Simulation summary

[r2SCAN on r2SCAN+rVV10 geometries] bare Mo(110), surface Mo atom (bonded to 10 Mo, and to O and Mo of the adsorbate; level with the adsorbate-free surface's top heavy atom; one of 2 alike) beside reacted MoO2Cl2 (split into ClMo (on Mo), 2 × O (on Mo) and Cl (on Mo)), coverage 0.89 per nm² (remark: other products may be lower): atoms-in-molecules (AIM) charge on Mo in the ground state = 0.24 e, Bader charge on Mo in the core-hole state, including the charge of the hole = -0.22 e